First-principles data

Q: What does DFT (LDA) give for rhombohedral Sc4Li4Te7Se (space group R3m, No. 160) (remark: doubtful: it includes the strain energy of another functional's geometry)?
A: The E_form is -1.26 eV atom⁻¹.

Q: What does SCAN give for NiPd3InSn (space group P3m1) (remark: doubtful: it includes the strain energy of another functional's geometry)?
A: The E_form is -0.34 eV atom⁻¹.